{"compound": "LaAu2Sn2", "space_group": "I4/mmm", "system": "cell parameters taken from LaAu2Ge2", "method": "MS2", "calculated bandgap energy [eV]": 0.00}
{"compound": "BaSr2ZrAl2O9", "space_group": "P-3m1", "system": "-0.5% biaxial strain in the (0001) plane", "method": "r²SCAN+SOC", "calculated bandgap energy [eV]": 0.00}
{"compound": "Na3AsS4", "space_group": "Pmn21", "system": "cell parameters taken from Ag3AsS4", "method": "LDA", "calculated bandgap energy [eV]": 1.67}
{"compound": "MgLa", "space_group": "P4/nmm", "method": "mBEEF", "calculated bandgap energy [eV]": 0.00, "observed": "MgLa (Pm-3m): band gap = 0 eV (a metal, no gap)"}
{"compound": "CsTiO6I", "space_group": "P312", "system": "biaxially strained by -2% in the (0001) plane", "method": "HSE06", "calculated bandgap energy [eV]": 3.92}
{"compound": "BaCa3Te4", "space_group": "P4/mmm", "method": "HSE06", "calculated bandgap energy [eV]": 2.21}
{"compound": "La2SeSCl2", "space_group": "Pmn21", "method": "r²SCAN+D4", "calculated bandgap energy [eV]": 1.88}
{"compound": "Sn2Ge7Si3", "space_group": "P3m1", "method": "r²SCANh", "remark": "doubtful", "calculated bandgap energy [eV]": 0.18}
{"compound": "Nb2CrMo3", "space_group": "R-3m", "method": "PBEsol", "calculated bandgap energy [eV]": 0.00}
{"compound": "BaZnOSe", "space_group": "Cmcm", "method": "DSH", "calculated bandgap energy [eV]": 3.61}
{"compound": "Co2FePb", "space_group": "Fm-3m", "method": "SCAN", "calculated bandgap energy [eV]": 0.00}
{"compound": "TaVSi4", "space_group": "Cm", "system": "cell parameters taken from TaNbSi4", "method": "HISS", "calculated bandgap energy [eV]": 0.00}